With LAK on r2SCAN geometries, we obtain for an O atom (bonded to 1 In, 1 Ga and 2 Zn at 1.93 to 2.17 Å) in reduced-density amorphous InGaZnO₄ (ρ = 4.75 g cm⁻³) (sample 7, generated by quenching, no defect introduced) (remark: such values missed their lab check; a learned potential made the glass) a C_Q (e²qQ/h) of ¹⁷O of 2.59 MHz.